{"compound": "cubic Cs2InNiF6", "space_group": "Fm-3m, No. 225", "method": "PBE+U", "calculated gap between filled and empty bands at the mesh's k-points, which can be wider than the band gap (0 if under 0.1 eV) [eV]": 0.00}
{"compound": "Tb2Co3Si5", "space_group": "C2/c", "method": "DFT-PBE", "remark": "4f levels left out", "calculated gap between filled and empty bands at the mesh's k-points, which can be wider than the band gap (0 if under 0.1 eV) [eV]": 0.00}
{"compound": "rhombohedral NaAsVO4", "space_group": "R-3, No. 148", "method": "PBE+U", "calculated gap between filled and empty bands at the mesh's k-points, which can be wider than the band gap (0 if under 0.1 eV) [eV]": 1.16}
{"compound": "hexagonal Nd3Co13B2", "space_group": "P6/mmm, No. 191", "method": "DFT-PBE", "remark": "4f levels left out", "calculated gap between filled and empty bands at the mesh's k-points, which can be wider than the band gap (0 if under 0.1 eV) [eV]": 0.00}
{"compound": "tetragonal Tm2NiAu4In4", "space_group": "P4/mmm, No. 123", "method": "DFT-PBE", "remark": "4f levels left out", "calculated gap between filled and empty bands at the mesh's k-points, which can be wider than the band gap (0 if under 0.1 eV) [eV]": 0.00}
{"compound": "SrHoMn2O6", "space_group": "Pmn21", "method": "DFT-r2SCAN", "remark": "4f levels left out", "calculated gap between filled and empty bands at the mesh's k-points, which can be wider than the band gap (0 if under 0.1 eV) [eV]": 0.00}
{"compound": "rhombohedral Os2NiO6", "space_group": "R-3m, No. 166", "method": "PBE+U", "calculated gap between filled and empty bands at the mesh's k-points, which can be wider than the band gap (0 if under 0.1 eV) [eV]": 0.00}
{"compound": "tetragonal V5GeSi2", "space_group": "I4/mcm, No. 140", "method": "DFT-PBE", "calculated gap between filled and empty bands at the mesh's k-points, which can be wider than the band gap (0 if under 0.1 eV) [eV]": 0.00}